Simulation summary

Heusler VFe2Al by PBEsol (remark: without LO-TO splitting) → maximum zone-center phonon frequency (no LO-TO splitting) 390 cm-1
BiSb7 in R3m, #160 by MACE-MPA-0 (machine-learned potential) (remark: without LO-TO splitting) → maximum zone-center phonon frequency (no LO-TO splitting) 158 cm-1